First-principles data

Calculations on HfZrGe2O8 in I-4 with MACE-MPA-0 (machine-learned potential) yield a cell volume per atom of 10.7 Å³ per atom.
Calculations on a sheet of GaAlTe2 in P3m1 (3 layers) with PBE+D3 (remark: doubtful) yield an EA of 3.77 eV.
With MACE-MPA-0 (machine-learned potential), we obtain for a neutral N interstitial in Sn3Ge3N8 in R-3m (28-atom cell, from the pure elements) a formation energy E_f of 3.23 eV.
With DFT (PBEsol), we obtain for NbHf₂N₃ in Cmcm, No. 63 a cell volume per atom of 11.1 Å³ per atom.